## LiTaF6 in Fm-3m, on the lattice of LiVF6
HSE06+BSE results
E<sub>b</sub>^exc of the direct-exciton ground state: 3.738 eV
optical gap (lowest bright exciton): 5.616 eV
refractive index at λ = 589 nm from the Bethe–Salpeter equation: 1.530